| Formula | System | Functional | Remark | Electron affinity (EA) [eV] |
|---|---|---|---|---|
| Hf3Se5S | two-dimensional (2D) nanosheet | DFT-PBE | - | 4.95 |
| In2SeS | sheet, +1.2% biaxial strain in its plane | BLYP | doubtful | 5.05 |
| molybdenum(IV) sulfide | two-dimensional (2D) nanosheet, +1.2% equibiaxial in-plane strain | DFT-r2SCAN | - | 4.59 |
| Sn2TiZrS8 | two-dimensional (2D) nanosheet, +4% equibiaxial in-plane strain | DFT-PBE | - | 6.32 |
| Bi2SeTe2 | sheet, -2% uniaxial strain in its plane, at right angles to a shortest lattice vector | DFT-PBEsol | doubtful | 4.93 |
| lead(II) selenide | two-dimensional (2D) nanosheet, cell parameters taken from SnSe | DFT-PBE | doubtful: a control may not isolate what it is meant to, or may not be quite as described | 3.33 |
| germanium diselenide | two-dimensional (2D) nanosheet, cell parameters taken from GeS2 | DFT-HSE06 | - | 3.58 |
| Bi4SeTe5 | sheet, +2.4% uniaxial strain in its plane, at right angles to a shortest lattice vector | HSE06@PBE | - | 4.45 |
| GaIn3Te4 | two-dimensional (2D) nanosheet | DFT-PBE | - | 4.18 |
| GeSb2Te4 | sheet | DFT (LDA) | doubtful | 4.35 |
| NbReS2Te2 | two-dimensional (2D) nanosheet | DFT-r2SCAN | doubtful | 3.55 |
| Sn2Sc2S5 | two-dimensional (2D) nanosheet | DFT-PBEsol | - | 5.55 |
| Sc2Sb2SeS3Te2 | sheet | RPBE | doubtful | 4.47 |
| ZrSSe | two-dimensional (2D) nanosheet | DFT-PBEsol | doubtful | 5.20 |
| LiBiBr4 | sheet, +1% biaxial strain in its plane | DFT (LDA) | - | 4.99 |
| indium oxychloride | two-dimensional (2D) nanosheet | DFT-PBEsol | - | 4.93 |
| thallous oxide | two-dimensional (2D) nanosheet, -1.5% equibiaxial in-plane strain | DFT-PBEsol | - | 4.25 |
| SnGeSSe | sheet, +1% biaxial strain in its plane | HSEsol | doubtful | 3.67 |
| Pb2Si4As3P3 | sheet | DFT-r2SCAN | doubtful | 4.42 |
| ScBiSeTe2 | two-dimensional (2D) nanosheet | DFT (LDA) | - | 4.94 |
| SbNbC2 | sheet | PBE+SOC | doubtful | 5.07 |
| MoWSe4 | two-dimensional (2D) nanosheet | DFT-HSE06 | - | 5.32 |
| SnTiS4 | two-dimensional (2D) nanosheet, ε_xx = +3%, other strain components zero, x ∥ shortest lattice vector | DFT-PBE | - | 6.32 |
| chromium sulfur bromide | two-dimensional (2D) nanosheet, in-plane uniaxial ε = -2.4%, ⊥ shortest lattice translation | DFT-HSE06 | - | 5.15 |